rSCAN run on SnGe3Se3Te (Cm) (remark: doubtful: it includes the strain energy of another functional's geometry) finished: E_form = -0.19 eV per atom
LDA run on AsSe2 (C2/m, No. 12), Sb_Se (site 3 of 4), site fraction 1/24 (remark: doubtful: it includes the strain energy of another functional's geometry) finished: substitutional energy = 0.61 eV
r²SCAN run on YLuO3 (R3c), (11-20) surface, 5.7 Å film finished: surface energy σ = 1.30 J/m^2
r²SCAN run on ordered BaCd0.5Zn0.5OS (P3m1, No. 156), (11-20) surface, t_film = 8.2 Å finished: surface energy σ = 0.52 J/m^2
LDA (VWN) run on MoIr (P4/mmm), (110) surface, 3.9 Å film (remark: doubtful: it includes the strain energy of another functional's geometry) finished: surface energy σ = 3.45 J/m^2
MGGAC run on cubic dimagnesium germanide, (110) surface, t_film = 13.5 Å finished: ionization potential (IP) = 4.26 eV
GGA-PBEsol run on MoCrPt14 intermetallic (P4/mmm, No. 123) finished: density of electronic states g(E) within roughly 0.4 eV on either side of the Fermi level = 1.104 states/eV per atom, spin polarization near the Fermi level = 15.37 %, largest on-site spin moment = 2.495 μB
HISS run on UNI (P4/nmm), sheet, 2 layers finished: largest on-site spin moment = 1.636 μB
r²SCAN-L run on lead tin selenide Pb4SnSe5 (C2/m, No. 12), (100) surface, t_film = 12.4 Å finished: conduction band minimum below the vacuum level = 3.61 eV
rVV10 run on WMo2S3Te3 (Cm, No. 8) (remark: doubtful) finished: CBM effective mass = 0.58 m₀
LDA run on CsCl-type cobalt monosilicide finished: density of electronic states g(E) within roughly 0.4 eV on either side of the Fermi level = 0.882 states/eV per atom, largest on-site spin moment = 0.001 μB, spin polarization near the Fermi level = -6.99 %
r²SCAN run on AlGe9Si2 (P1, No. 1), dopants close together (remark: doubtful) finished: pair interaction energy (negative = attractive) = 0.262 eV
MACE-MPA-0 (machine-learned potential) run on Fe3Co5 (P4mm), Ru substituting for Co (site 1 of 5), 1 in 20 finished: substitutional energy = 0.66 eV
GGA-PBEsol run on Ba2ZnAgPb2 intermetallic (C2/m, No. 12) finished: average distance between Zn and its 3 nearest neighbours = 2.722 angstrom, average distance between Ag and its 3 nearest neighbours = 2.815 angstrom
GGA-PBEsol run on rock-salt neptunium mononitride, Hf_Np, site fraction 1/16 finished: density of electronic states g(E) within roughly 0.4 eV on either side of the Fermi level = 1.892 states/eV per atom, spin polarization near the Fermi level = 67.25 %, net spin magnetic moment per cell = 41.24 μB, largest on-site spin moment = 2.399 μB
GGA-PBEsol run on Pt3Al (P4/mbm), Au substituting for Pt (site 2 of 3), 1 in 24 finished: density of electronic states g(E) within roughly 0.4 eV on either side of the Fermi level = 0.495 states/eV per atom
HSE run on SrBiO2Cl (P21/m) finished: length of lattice vector a = 6.863 angstrom, lattice constant b = 4.236 angstrom, unit-cell edge length c = 7.890 angstrom, calculated density = 5.460 g/cc, mean nearest-neighbour distance = 2.339 angstrom, β (conventional cell) = 105.2 deg
r²SCAN+D3(BJ) run on hafnium zirconium niobium sulfide Hf2Zr2NbS10 (P3m1, No. 156), Va_S^× (site 1 of 10), 45-atom supercell, elemental reference states finished: formation energy = 3.94 eV
HSE run on Sr2Pd3AgBi4 intermetallic (P-4m2, No. 115), Ag_i^×, 30-atom supercell, elemental reference states (remark: doubtful: it includes the strain energy of another functional's geometry) finished: formation energy = 0.83 eV
r²SCAN run on ordered AgZnIn0.25Ga0.75 (P3m1, No. 156) finished: mean atomic volume = 17.0 Å³ per atom
GGA-PBEsol run on Bi2InO4F (C2/m, No. 12), (010) surface, t_film = 6.8 Å finished: conduction band minimum below the vacuum level = 4.04 eV
r²SCAN+SOC run on Sr4Ir2CdIn3 intermetallic (Cm, No. 8) (remark: doubtful: it includes the strain energy of another functional's geometry) finished: E_form = -0.42 eV per atom
r²SCAN run on GaAlBAs3 (Cm, No. 8), Va_As^× (site 2 of 3), simulation box of 36 atoms finished: net spin magnetic moment per cell = 1 μB, largest on-site spin moment = 0.274 μB
MACE-MPA-0 (machine-learned potential) run on YNi4Sn6 intermetallic (I-42m, No. 121) finished: C44 = 28.13 GPa, max. Γ phonon freq. (computed cell) = 218.6 cm⁻¹, νH = 0.334, longitudinal sound speed in the polycrystalline material = 3.989 km s⁻¹, vt (polycrystal) = 1.994 km s⁻¹, Debye temperature derived from elastic moduli = 245.9 K
r²SCAN run on AgCu2Al4 intermetallic (R-3m, No. 166) finished: length of lattice vector a = 2.781 angstrom, unit-cell edge length c = 46.38 angstrom
r²SCAN run on ordered ZnS0.125Se0.875 (R3m, No. 160), S_Se^× (site 7 of 7), 48-atom supercell, elemental reference states finished: formation energy = -0.26 eV
r²SCAN+D3(BJ) run on YSnSe2O (Cmme, No. 67), Zr_Y, site fraction 1/6 finished: density of electronic states g(E) within roughly 0.4 eV on either side of the Fermi level = 0.135 states/eV per atom
GGA-PBEsol run on D03 Fe3Ga (Fm-3m), V substituting for Ga, 1 in 8 (remark: doubtful) finished: substitutional energy = -0.21 eV
HSE run on Y3Zn2Ga4 (C2/m), Hf substituting for Y (site 2 of 2), 1 in 9 finished: substitutional energy = 0.93 eV
MACE-MPA-0+D3(BJ) (machine-learned potential) run on BiSbSeTe2 (Cm, No. 8), two-dimensional (2D) nanosheet, layer count 2 finished: cleavage energy = 0.44 J/m^2
r²SCAN+rVV10 run on CaNb6Sn6 (P6/mmm), Bi substituting for Sn (site 2 of 3), 1 in 18 finished: substitutional energy = 0.32 eV
HSE run on YbPdIr intermetallic (Imma, No. 74) (remark: 4f levels left out) finished: calculated Eg = 0.00 eV